formula, system, functional, Al-N Wiberg bond order (bond to the leaving group), intrinsic atomic orbital charge on the central Al [e], intrinsic atomic orbital charge on the leaving N [e], Al-F Wiberg bond order (forming bond)
transition state of the first step in aqueous-phase Al-N cleavage of the AlN model compound Al(OH)2(H2O)-NHAl(OH)2(H2O) by F⁻, "3 further explicit waters, etchant at 1 mol/L, a path on which the metal first binds the new group; at this point: Al-F forms and 2 H transfers", ωB97M-V/SMD//B3LYP-D4, 0.43, 1.47, -1.05, 0.19